## MnSr2S3 (Pmn2_1)
DFT-r2SCAN results
computed energy band gap: 1.61 eV

## K3DyF6 (P-31m)
DFT-HSE06 results
remark: 4f levels left out
computed energy band gap: 8.26 eV

## WMnSiS6 (P3m1)
r2SCAN+rVV10 results
computed energy band gap: 0.18 eV

## ScLiO2 (R-3m)
DFT-HSE06 results
computed energy band gap: 5.65 eV

## V2SrO5 (P2_12_12_1)
r2SCAN+U results
computed energy band gap: 0.66 eV

## Gd4O5 (Iba2)
DFT-r2SCAN results
computed energy band gap: 0.60 eV

## Cu3SrSbO5 (C2/m)
DFT-r2SCAN results
computed energy band gap: 0.19 eV

## Nb3YC3 (Cm)
DFT-r2SCAN results
computed energy band gap: 0.00 eV

## RuBaKH6 (I-4m2)
DFT-HSE06 results
computed energy band gap: 2.03 eV

## Al2MnLa2SrO9 (I4/mmm)
DFT-HSE06 results
computed energy band gap: 3.50 eV

## Pd5Te4 (P-3m1)
r2SCAN+rVV10 results
computed energy band gap: 0.00 eV

## NbScN2 (P6_3/mmc)
DFT-HSE06 results
computed energy band gap: 0.43 eV